With rev-vdW-DF2, we obtain for C₂H₅ adsorbate on Ru(0001) predosed with 1.3 dmpd per square nanometre (1.59 nm² cell, dmpd: 2,4-dimethylpentadienyl) (remark: this method missed its lab check on clean surfaces; the clean surface's cell may differ in width) an adsorption energy penalty vs. the clean surface (positive = weaker binding) of 0.17 eV.